## c-Si, Y substitutional (Y_Si), μ_tot(q = +1) = 0 μB, μ_tot(q = 0) = 1 μB
DD-r²SCAN results
remark: such barriers missed their lab check, and real ones can be far lower
classical barrier for hole capture at charge state 0 (configuration-coordinate diagram): 0.00 eV

## monoclinic HfO2 [P21/c], C on O's site, on the O site with 4 Hf neighbours at a mean 2.20 Å, net spin 1 μB at charge -1 and 0 μB at charge -2
HSE06 results
remark: one charge is never the lowest (negative U); the host also self-traps holes; from an extrapolated curve; such barriers missed their lab check, and real ones can be far lower
classical barrier for hole capture at charge state -2 (configuration-coordinate diagram): 1.22 eV

## diamond-cubic Ge, H-Sn pair (H_i–Sn_Ge), spin state with total moment 0 μB for defect charge +1 and 1 μB for defect charge 0, metastable form of the defect at charge 0
HSE06 results
remark: one charge is never the lowest (negative U); the pair isn't bound at some charges; depends on the cell's size; from an extrapolated curve; such barriers missed their lab check, and real ones can be far lower
classical electron capture barrier at charge +1 from the configuration coordinate diagram: 0.09 eV
Marcus barrier height for electron trapping at the defect with charge +1: 0.05 eV

## β-Si3N4 [P63/m], interstitial H, net spin 1 μB at charge 0 and 0 μB at charge -1, in a metastable form at charge 0
HISS results
remark: one charge is never the lowest (negative U); such barriers missed their lab check, and real ones can be far lower
classical electron capture barrier at charge 0 from the configuration coordinate diagram: 0.84 eV
Marcus barrier height for electron trapping at the defect with charge 0: 0.78 eV
non-radiative hole-capture barrier by Marcus theory, starting from charge state -1: 0.04 eV